r2SCAN predicts that orthorhombic PtIrFeV [Pmmm] has a G of 137 GPa, a Young's modulus (Y) of 344 GPa, a Poisson ratio of 0.26, a mass density of 14.9 g/cm^3, an inverse volume compressibility of 238 GPa and an elastic anisotropy (universal index) of 0.59.

r2SCAN predicts that orthorhombic Al5Pt3La2 [Ibam] has an Im ε_inter at ħω = 0.5 eV of 72, an Im ε_inter at ħω = 0.75 eV of 56, an Im ε_inter at ħω = 1 eV of 35, an Im ε_inter at ħω = 1.25 eV of 28, an Im ε_inter at ħω = 1.5 eV of 21 and an Im ε_inter at ħω = 2 eV of 14.

r2SCAN gives tetragonal Al2InMg [P4mm] a density of states at the Fermi level of 0.39 per eV per atom.

r2SCAN predicts that hexagonal Al2Rh3La [P6/mmm] has a G of 73.7 GPa, a Young's modulus (Y) of 189 GPa, a Poisson ratio of 0.28, a mass density of 7.97 g/cm^3, an inverse volume compressibility of 146 GPa and an elastic anisotropy (universal index) of 0.12.

r2SCAN predicts that Ba2MgSi2O7 [C2/c] has a CBM effective mass of 0.48 m_e.

r²SCAN+rVV10 gives trigonal OsKRbCl6 [P312] an EFG tensor eigenvalue Vzz for Rb of -0.49 ×10²¹ V/m², an asymmetry parameter η of the Rb EFG tensor of 0.52, a Rb quadrupolar coupling constant CQ (absolute value) of 1.58 MHz, a highest NQR transition frequency for Rb of 0.826 MHz, an EFG tensor eigenvalue Vzz for K of 1.64 ×10²¹ V/m² and an asymmetry parameter η of the K EFG tensor of 0.21.

r2SCAN predicts that monoclinic Pb2LiB5O10 [P2_1/m] has a mean atoms-in-molecules (AIM) basin volume for Li of 2.9 Å^3, a mean atoms-in-molecules (AIM) basin volume for Pb of 23.3 Å^3, a mean atoms-in-molecules (AIM) basin volume for B of 1.4 Å^3 and a mean atoms-in-molecules (AIM) basin volume for O of 14.7 Å^3.

HSE06 gives monoclinic CdTeO4 [P2/c] a calculated band gap of 2.3 eV.

r2SCAN gives TmMnGe [Pnma] a CIELAB lightness L* of 73, a CIELAB red-green coordinate a* of 1, a b* value of 3 and a CIE 1976 a,b chroma of 3.

r2SCAN gives ZrCo4Zn [F-43m] a distance between nearest cobalt atoms of 2.39 angstrom, a nearest-neighbour Co–Zn distance of 2.81 angstrom and a nearest-neighbour Zr–Co distance of 2.81 angstrom.

r2SCAN predicts that monoclinic NiNbTaP [P2_1/m] has a CIELAB lightness L* of 77, a CIELAB red-green coordinate a* of 1, a b* value of 2 and a CIE 1976 a,b chroma of 2.

r2SCAN predicts that orthorhombic Ga5Cu4Ca2 [Immm] has a CIELAB lightness L* of 81, a CIELAB red-green coordinate a* of 1, a b* value of 1 and a CIE 1976 a,b chroma of 1.